Computed values

At the vdW-DF2 level, a 2D form of Nb₄GeSe₈ (space group C2/m) (2-layer-thick film) shows a workfunction of 5.67 eV.
At the PET-OMat-S (machine-learned potential) level, a substitutional magnesium impurity at the aluminum site (Mg_Al) in P-Ti₃AlC (substitution level 1/8) shows a substitution energy E_sub of 1.15 eV.
According to HSE12, the (100) facet of CuTiGe (space group I4/mmm) (10.8-Å-thick slab) (remark: doubtful: it includes the strain energy of another functional's geometry) has a γ_surf of 2.32 J m-2.
At the DFT-LDA level, the (101̄0) facet of K₂NaBi (space group P6₃/mmc) (14.8-Å-thick slab) (remark: doubtful: it includes the strain energy of another functional's geometry) shows a γ_surf of 0.51 J m-2.
At the HSE06 hybrid DFT level, a substitutional titanium impurity at the hafnium site (Ti_Hf) in Hf₂Cr₃Ir (space group P6₃/mmc) (8.33% Ti-doped) shows a density of states N(E) averaged over approximately EF ± 0.4 eV of 0.649 states/eV per atom.
According to HSE06 hybrid DFT, a (100) film of Ta2WMo6 (about 12 Å thick (on the ordered crystal's own axes), with Nb for the outermost Mo) has a workfunction of 3.50 eV.
At the SCAN+rVV10 level, the (0001) facet of TaNi₃ (space group R3̄m) (19.2-Å-thick slab) shows a density of states N(E) averaged over approximately EF ± 0.2 eV of 0.383 states/eV per atom.
According to DFT (PBEsol), RhNi3Al4 (space group P4/mmm) (remark: without LO-TO splitting) has a top zone-centre optical mode of 402 cm^-1.
According to PET-MAD-S 1.6 (machine-learned potential), W₇Ag (space group Cmmm) (remark: without LO-TO splitting) has a top zone-centre optical mode of 205 cm^-1.
At the MACE-MPA-0 (machine-learned potential) level, a substitutional silicon impurity at the germanium site (Si_Ge) (5-fold site) in Ca₂Ir₄ZnGe₃ (space group C222) (substitution level 1/9) shows a substitution energy E_sub of -0.79 eV.
At the HSE06 hybrid DFT level, the (001) facet of Rb₂CdF₄ (space group I4/mmm) (13.8-Å-thick slab) shows a calculated band gap Eg of 5.84 eV.
At the WC level, neutral antisite scandium on the yttrium sublattice (Sc_Y) in YSc₂N₃ (space group P3̄m1) (24-site supercell) shows a density of states N(E) averaged over approximately EF ± 0.4 eV of 0.041 states/eV per atom.
According to HSEsol, Cu₄Si (space group I4/m) has a calculated band gap Eg of 0.00 eV.
According to EAM (force field), Co₂NiCu (space group P3m1) has a frequency of the lowest Γ-point optical mode (negative values denote imaginary frequencies) of 88.93 cm^-1.
According to DFT (PBEsol), InAl₄PSb₄ (space group I4̄) has an aggregate shear-wave velocity VS of 2.596 km s⁻¹ and a Debye temperature ΘD from the average sound velocity of 283.6 K.
At the rMS-RPBEl level, a substitutional vanadium impurity at the niobium site in 2H-NbSe₂ (substitution level 1/8) shows a density of states N(E) averaged over approximately EF ± 0.4 eV of 0.576 states/eV per atom, a DOS spin polarization near EF of 2.36 %, a cell spin magnetic moment of 2.307 Bohr magnetons and a maximum local spin moment of 1.597 Bohr magnetons.